interstitial O in amorphous In-Ga-O with an In/Ga atomic ratio of 1/5, charge 0, as a peroxide ion, with O bonded to Ga at 1.97 Å, Ga at 2.01 Å, and O bonded to Ga at 1.92 Å, Ga at 2.02 Å by r2SCAN meta-GGA (remark: a learned potential made the glass) → d_O–O 1.447 Å, highest harmonic LVM wavenumber of the defect in a rigid host 978 cm^-1, mean Bader atomic charge Q_B of the specified O atoms -0.70 e
Hf2Ag [#139], relaxed using the r2SCAN functional by r²SCAN+SOC → ρλ along the a axis at constant λ 19.6 ×10⁻¹⁶ Ω m², ρ₀λ product along c (constant mean free path approximation) 26.4 ×10⁻¹⁶ Ω m², ratio λ/⟨σ⟩ of mean free path to direction-averaged conductivity (constant λ) 21.4 ×10⁻¹⁶ Ω m²
the aqueous half-reaction [RuF6]²⁻ + e⁻ ⇌ [RuF6]³⁻ by ωB97M-V/SMD//B3LYP-D4 with 12 explicit outer waters (remark: the method's mean absolute error on like measurements is 0.19 V) → standard potential E° vs. SHE 0.67 V
a free-standing (010) film of 6 cation layers cut from polar orthorhombic (Pca21) ZrO2, polar axis c, at -3% biaxial strain, bare by r²SCAN+rVV10 (remark: not checked against measurements) → longitudinal in-plane stress along the cell's 4.93 Å side in an equally strained bulk crystal (tension taken as positive) -11.55 GPa, σ_yy of the identically strained bulk (in-plane y ⊥ 4.93 Å lattice vector, tensile > 0) -12.65 GPa, magnitude of the in-plane shear stress along the 4.93 Å cell edge in the bulk crystal at the same strain 0.02 GPa, diagonal component of the surface stress tensor along the 4.93 Å cell edge (tension positive) 4.06 N/m, τ_⊥ (surface stress normal to the 4.93 Å cell edge, tension positive) 5.98 N/m, magnitude of the surface stress f_xy (x along the 4.93 Å cell edge) 0.76 N/m
monoclinic HfO2 [P21/c], N on O's site next to Sn on Hf's site, charge +4, at a 3-fold site of O, C1 symmetry, local vibrational mode: the highest of 2 by RPBE at r²SCAN's lattice (remark: its lab check passed, but had no case like this) → wave number within the harmonic approximation 1045 cm^-1
HNMe2 adsorbed on hydroxylated wurtzite ZnO(0001), with 5.6 bridging OH per nm², associative (non-dissociative) adsorption at 0.92 nm⁻² by rev-vdW-DF2//r²SCAN+rVV10 (remark: not checked against measurements; the slab has an unscreened polarization field; a bond of the surface opens) → adsorption energy (negative if bound) -0.97 eV
[As(C2O4)(OH)4]- (solvent: water), octahedral, singlet, ligand bound by 2 carboxyl O; ligand, in any protonation state: oxalate by ωB97M-V/SMD//B3LYP-D4 with no outer waters → Wiberg bond order of the As–O(carboxyl) bond 0.43, min. As–O(hydroxo) Wiberg bond order (WBO) 0.67, largest As–hydroxide Wiberg bond order 0.68
AlF2* → AlF* + F* on the Al-terminated RuAl(100) surface by harmonic transition-state theory on optB88-vdW//rev-vdW-DF2 (remark: the same calculation in rev-vdW-DF2 missed its lab check on barriers) → 200 °C forward rate constant, log10(k/s⁻¹) 7.3, 300 °C forward rate constant, log10(k/s⁻¹) 8.3, 400 °C forward rate constant, log10(k/s⁻¹) 9.0, log10(k_rev/s⁻¹) at 300 °C, per site at unit coverages 11.1
V_O containing one H in amorphous In_5Ga_1Zn_3O_x by DD-PBE0 (remark: a learned potential made the glass; not checked against measurements; in r2SCAN it would probably ionise first at some sites) → lowest single-hop barrier, standard deviation over sites (q = +1, H moves among the metals) 0.82 eV, inter-site standard deviation of the lowest single-step barrier, metal-bound H to hydroxyl, charge +1 0.29 eV
gas-phase reaction PH2(OH) → PH + H2O by transition-state theory on CCSD(T)//PBE0-D3(BJ) (remark: not checked against measurements; the products need a change of spin) → log10(k∞/s⁻¹) at 200 °C -16.8, log10(k∞/s⁻¹) at 300 °C -11.4, log10(k∞/s⁻¹) at 400 °C -7.7
the reaction Ir(hfac)(CO)2* → Ir(CF3C(O)CC(CF3)O)(CO)2* + H* on Ir(111), hfac: hexafluoroacetylacetonate by optB88-vdW//rev-vdW-DF2 (remark: the same calculation in rev-vdW-DF2 missed its lab check) → activation energy from the adsorbed reactant 1.18 eV, apparent activation barrier, referenced to the gas-phase reactant -1.66 eV
electron-induced loss of a singly charged iodine cation from gas-phase BaI2 leaving neutral BaI and 2 free electrons by r²SCAN-D4//ωB97X-D3(BJ) (remark: not checked against measurements) → E_th (thermochemical, 0 K) 14.22 eV
O-site Cl dopant in amorphous InGaZnO (In/Ga/Zn = 1/2/1), mean over sites, E_F = E_CBM, vs. ½Cl2 and ½O2 by HSE06 (relaxed in HSE06) (remark: a learned potential made the glass; not checked against measurements) → formation energy in charge state +1 1.71 eV
the gas-phase dissociative ionization e⁻ + AlMe(O2CH) → AlMe + O2CH⁺ (rearranged) + 2 e⁻ by B2GP-PLYP-D3(BJ)//ωB97X-D3(BJ) (remark: not checked against measurements) → E_th (thermochemical, 0 K) 11.71 eV
underdense amorphous InGaZnO4 of density 5.24 g/cm³, O atom (bonded to 2 In, 1 Ga and 1 Zn at 1.87 to 2.56 Å), defect-free, melt-quenched sample 5 by LAK on r²SCAN geometries (remark: such values missed their lab check; a learned potential made the glass) → ¹⁷O quadrupole coupling C_Q (eQV_zz/h) 2.66 MHz
3-atom tungsten cluster supported on bare β-Si3N4(0001), putative global minimum, unreacted with the surface by DFT (PBEsol) (remark: the same calculation in r2SCAN+rVV10 missed its lab check; the surface is metastable, as it has a lower form) → binding energy per atom relative to isolated adatoms (positive = bound) 0.19 eV, formation energy per atom with respect to bulk metal 1.53 eV, average binding energy per atom of the supported cluster, free-atom reference (positive = bound) 7.61 eV
wurtzite GaN [#186], point defect Ge_N, net magnetization 0 μB (q = +5), 1 μB (q = +4), metastable geometry for q = +4 by HISS + one-dimensional multiphonon theory with HSE06 coupling (remark: it has rearranged away from the named sites; the same atoms are lower as another defect; one charge is never the lowest (negative U); an unsure charge correction; the carrier changes its orbital on the way; from an extrapolated curve; other routes probably dominate; such values missed their lab check badly, and real capture can be far faster) → σ_n (direct multiphonon, 300 K, q = +5) 2e-17 cm²
hydroxylated α-cristobalite SiO2(101) with 4.9 single silanols per nm², etch step (*O)2SiF2 + CF2(g) → (*O)SiF2-CF2-*O (CF2 inserting into the Si-O back bond; once the site has reacted with 1 HF), 1.63 nm² surface cell by HSE06-D3(BJ)//r²SCAN+rVV10 (remark: r2SCAN+rVV10 missed its lab check on barriers) → intrinsic activation energy (relative to the adsorbed reactant) 0.65 eV, TS energy relative to separated reactants 0.27 eV, reverse activation barrier, E_a,rev 1.24 eV
gaseous RuBr2(CO)2⁺, doublet, cation of: dibromodicarbonylruthenium by ωB97X-D3(BJ) (remark: a ground state's spin is unsure) → center–ligand internuclear distance R(Ru–Br) 2.334 Å, center–ligand internuclear distance R(Ru–C) 1.868 Å, θ(Br–Ru–Br) 162 deg, Br–Ru–C angle 96 deg, θ(C–Ru–C) 87 deg
gas-phase reaction MoO2Br2 + SiH3NHSiH3 → MoO2(N(SiH3)2)Br + HBr, second reactant: a molecular model of an imide bridge; surface modeled: silicon nitride by transition-state theory with Eckart tunneling on ωB97M-V//ωB97X-D3(BJ) (remark: not checked against measurements) → log10 of the ratio of reaction rate to collision rate at 100 °C in the high-pressure limit -15.9, log10 of the ratio of reaction rate to collision rate at 200 °C in the high-pressure limit -13.9, log10 of the ratio of reaction rate to collision rate at 300 °C in the high-pressure limit -12.5, log10 of the ratio of reaction rate to collision rate at 400 °C in the high-pressure limit -11.5
interfacial Mo in the Ru(0001)/Ti-TiN(111) coincidence interface (Ti-terminated TiN), one impurity atom per 1.01 nm², near-coincidence match of 16:13 surface cells, in-plane rotation 13.9°, misfit accommodated by straining TiN 0.3% and 0.3% by RPBE (remark: the same calculation in r2SCAN missed its lab check; an idealized interface, with no sites tried inside the TiN; the conductor would break within itself first) → Rice-Wang change in work of separation per solute atom, solute on the TiN fracture surface (negative if embrittling) 2.13 eV
the gas-phase dissociative electron attachment e⁻ + Al(CF3)Cl → AlCl + CF3⁻ by ωB97M-V//ωB97X-D3(BJ) (remark: not checked against measurements) → E_th (thermochemical, 0 K) -0.65 eV
bilayer of WSSe (S-W-Se from the bottom) in AbA AbA stacking, bottom-up stacking notation, uppercase anions by rev-vdW-DF2 (remark: not checked against measurements) → potential step ΔV (upper minus lower vacuum) 1392.7 mV
koutekite (Cu5As2), r2SCAN cell and atomic positions, with b > a > c by LAK → mean Fermi velocity v_F 6.45 ×10⁵ m/s
amorphous indium gallium zinc oxide with an atomic ratio of In:Ga:Zn = 5:1:6, O atom (bonded to 2 In, 1 Ga and 1 Zn; 3.16 Å from the defect) at an O vacancy holding one H (charge -1; as H on metal; the missing O was bonded to 3 In; nearest metals In at 1.9 Å, In at 2.2 Å, In at 2.4 Å, In at 2.5 Å and Ga at 3.6 Å) by r2SCAN meta-GGA (remark: not checked against measurements; a learned potential made the glass; it may ionize in a larger cell; metals trap two of the electrons, and in HSE06 such forms are almost never as stable as charge +1; includes a lasting rearrangement of the glass; without the cell's charged background, about 0.2 eV higher per unit of positive charge; with the core hole its sign may differ) → initial-state O 1s binding energy relative to the average for oxygen in the defect-free film 0.36 eV, initial-state oxygen 1s core-electron binding energy minus that of the same atom without the defect -0.28 eV
H2* → 2 H* on C2H5-precovered Ru(10-15) (5.9 C2H5/nm²), surface cell area 1.35 nm² by r²SCAN+rVV10//rev-vdW-DF2 (remark: the same calculation in rev-vdW-DF2 missed its lab check on clean surfaces' barriers; the barrier may be too high, as the path starts above the reactants' lowest state; counts from the reactant's rearranged layer; the top may be too high, as its layer is in a higher form than the reactant's; the search may have missed a lower arrangement of the layer) → apparent activation barrier, referenced to the gas-phase reactant 0.21 eV, transition-state energy relative to that on the clean surface, both referenced to the gas phase 0.90 eV
H3O⁺-assisted Si–O bond cleavage by H3PO4 in the low-k organosilicate cluster model Si(OSiH3)2(CH3)-OSiH3 in aqueous solution, adduct-free direct pathway, 1 M etchant as a preformed complex, 3 added explicit waters by LC-ωPBE-D3(BJ)/SMD//B3LYP-D4 (remark: this method missed its lab check; the change with temperature is unreliable) → log10 k (Eyring, per bond, k in s⁻¹, 80 °C, 1 M preassociated etchant) 1.7, log10 k (Eyring, per bond, k in s⁻¹, 160 °C, 1 M preassociated etchant) 2.0
P21/c monoclinic phase of Hf0.5Zr0.5O2 with Te dopants occupying 3.12% of cation sites, 0 GPa, Zr16Hf15TeO64 quasirandom supercell, single configuration by HSE06 on r²SCAN+rVV10 geometries (remark: not checked against measurements) → computed band-gap energy (counting any defect levels) 4.44 eV
diamond cubic Si [Fd-3m], interstitial Ge, in the lowest form on its migration path by r2SCAN meta-GGA (remark: a rival form or path lies close; this method missed its lab check) → lowest principal elastic dipole moment at charge 0 (positive sign: defect expands the lattice) 4.2 eV, intermediate eigenvalue of the elastic dipole tensor in charge state 0 (positive for lattice expansion) 7.0 eV, largest principal value of the elastic dipole tensor in charge state 0 (positive for lattice expansion) 16.2 eV
SiH2F2(a) → SiH2F(a) + F(a) on the Mo(110) facet by rev-vdW-DF2 (remark: not checked against measurements) → reaction energy at infinite separation of the adsorbed species 0.02 eV
substitutional In at the Mo site 3.1 Å below the Si-terminated (112) surface of tetragonal MoSi2 by BEEF-vdW on rescaled rev-vdW-DF2 geometries (remark: the same calculation in rev-vdW-DF2 missed its lab check on pure metals; metastable, as a structure with a displaced host atom lies lower) → E_subst for In replacing Mo, with μ(In) = E(InH3, gas) − (3/2)E(H2, gas) and μ(Mo) = E(solid Mo) per atom 2.13 eV, segregation energy relative to the equivalent site 5.0 Å below the surface (negative if this site is favored) -0.60 eV
the aqueous cleavage of the Si-O bond of Si(OH)2F-OSiH3 (a cluster model of SiO2) by NH2OH (by its O), 3 further explicit waters, etchant at 1 mol/L, associative path by B3LYP-D4/C-PCM (remark: this method missed its lab check) → Gibbs free energy increase at 25 °C between the two points that define the ωB97M-V barrier 79.0 kJ/mol